When the band of the O-H stretch of weakly hydrogen-bonded OH bonded to Si (the higher in wavenumber of 2 such; one mode per cell) at the reacting site before the step O-HfBr3* + H → O-HfBr2* + HBr (earlier: HfBr4 binds at O-H and loses Br as HBr) on low-cristobalite SiO2(101) (single-silanol coverage: 4.9 nm⁻²) (lateral cell size 1.6 nm²) is calculated with r2SCAN+rVV10 (remark: such values missed their lab check in r2SCAN+rVV10), the harmonic wavenumber is 3757 cm-1 and the harmonic wavenumber with D in place of H is 2736 cm-1.